Calculations on AlCu2N2ScSr2 (Imma, no. 74) with DFT-r2SCAN yield a mean Sc NN distance of 1.917 Å.